Simulation summary

formula & symmetry & case & theory & result \\
\hline
C$_6$HF$_2$N$_3$O$_6$ & C2 & at 1.5 GPa & HSE06+D3 & cell volume per atom 11 Å3/atom \\
Ti4AlSiC2 & P-6m2 & - & HSE06 & near-Fermi-level density of states (DOS, window half-width ≈ 0.2 eV) 0.291 states/eV per atom \\
silver gold indium telluride AgAuIn$_2$Te$_4$ & I$\bar{4}$2m & - & PBEsol & cell volume per atom 33 Å3/atom \\
iron tin germanide Fe$_3$Sn$_2$Ge & P6/mmm & spins parallel & PBEsol & cell volume per atom 16 Å3/atom \\